| Crystal | Case | Theory | Remark | Vacancy-assisted diffusion activation energy measured from the W self-diffusion value (difference of migration barriers, less the binding to the vacancy) [eV] |
|---|---|---|---|---|
| substitutional Pt on the W site in amorphous Ni55W45 | mean over sites | r²SCAN | this method missed its lab check; a learned potential made the glass; only 1 site gave a value; sites were chosen for an easy hop of the host's atom | -0.66 |
| substitutional Ta on the W site in amorphous Ni55W45 | mean over sites | r²SCAN | this method missed its lab check; a learned potential made the glass; only 1 site gave a value; sites were chosen for an easy hop of the host's atom | -0.43 |